## amorphous InGaZnO4, O atom (bonded to 1 Ga and 3 Zn; 3.65 Å from the defect) at interstitial H (charge -1; as a hydroxyl; nearest metals Ga at 2.6 Å, Zn at 2.6 Å, Zn at 2.7 Å, In at 3.0 Å and Ga at 3.2 Å)
HSE06 on r2SCAN geometries results
remark: such values missed their lab check; a learned potential made the glass; it may ionize in a larger cell; metals trap two of the electrons, and in HSE06 such forms are almost never as stable as charge +1; includes a lasting rearrangement of the glass
quadrupole coupling C_Q of ¹⁷O: 2.94 MHz